First-principles data

Task: estimate the LDA result for the (100) surface of Mg2LaPt2 [I4/mmm] (10.2 Å film).
Answer: workfunction 3.75 eV

Q: What does HSE06 give for the (010) surface of La4CSe3 [P2/c] (8.4 Å film) (remark: doubtful: it includes the strain energy of another functional's geometry)?
A: The surface energy σ is 0.71 J/m2.

Q: What does PBEsol+DMFT give for a vanadium atom occupying a niobium lattice site in trigonal TaNbC [P3m1, No. 156] (25% V-doped)?
A: The largest screened d-shell local moment in the paramagnetic phase is 0.117 μB and the max. d-shell μ$_{inst}$ is 1.792 μB.

Task: estimate the PBEsol result for Sc3Pd2In3 [P-62m].
Answer: computed energy band gap 0.00 eV

Q: What does r2SCAN give for P$_\text{O}$ (next to 2 Ti and 1 V) in orthorhombic WTi$_2$VO$_8$ [Cmmm, No. 65] (1 of 16 replaced) (remark: not the ground state)?
A: The substitution energy E$_{sub}$ is 6.70 eV.

Q: What does HSE06 give for a thin (010)-oriented layer of MnFe$_3$Co (~8 Å thick, indexed on the ordered crystal's axes, outermost Mn replaced by Pt)?
A: The magnetic moment per atom is 2.54 Bohr magnetons per atom.

Task: estimate the evGW@r²SCAN result for tetragonal Rb$_3$ZnH$_5$ [I4/mcm, No. 140].
Answer: computed max. energy gap near E$_F$ 6.450 eV and computed electronic gap between occupied and empty levels 6.450 eV

Q: What does r²SCAN+SOC give for orthorhombic Pt$_5$Cu$_2$Ga [Pbam, No. 55]?
A: The near-Fermi-level density of states (DOS, window half-width ≈ 0.4 eV) is 0.606 states/eV per atom.

Task: estimate the EAM (force field) result for a (1 1 0) slab of tetragonal CoPdNi$_2$ [P4/mmm, No. 123] (film 3.6 angstroms in thickness).
Answer: surface energy σ 1.82 J/m2

Task: estimate the r2SCAN result for ZrTi2N3 [C2/m].
Answer: near-Fermi-level density of states (DOS, window half-width ≈ 0.4 eV) 0.400 states/eV per atom

Task: estimate the SevenNet-l3i5 (machine-learned potential) result for ZnAl2Se2S2 [P-42m].
Answer: volume per atom 22.8 A^3/atom

Task: estimate the r²SCAN+SOC result for a (1 0 0) slab of orthorhombic CaMgPd [Pnma, No. 62] (film 14.5 angstroms in thickness) (remark: doubtful: it includes the strain energy of another functional's geometry).
Answer: surface energy σ 1.06 J/m2

Q: What does PBEsol give for neutral V$_\text{N}$ (next to 3 Ge and 1 Zn) in rhombohedral ZnGeN$_2$ (zinc germanium dinitride) [R3m, No. 160] (28-site supercell, all Δμ = 0 relative to the elemental phases)?
A: The formation energy is 2.58 eV.

Task: estimate the r2SCAN result for tetragonal Pd$_9$NiIn$_2$ [P4/mmm, No. 123] (remark: doubtful).
Answer: spin polarization ratio near the Fermi energy -24.79 % and maximum local spin moment 0.995 μB

Task: estimate the CAM-B3LYP result for trigonal W$_3$MoS$_7$Te [P3m1, No. 156] (remark: doubtful: the step to a band edge, which was taken from another method's bands, may not hold here).
Answer: computed max. energy gap near E$_F$ 3.592 eV and computed electronic gap between occupied and empty levels 3.592 eV

Task: estimate the PBEsol result for monoclinic Rb$_9$BaCu$_2$Sb$_4$ [Cm, No. 8] (dopants on nearby sites).
Answer: cell length a 19.94 Å, b-axis length 12.20 Å, lattice parameter c 12.07 Å and d$_{min}$(Ba–Ba) 3.593 Å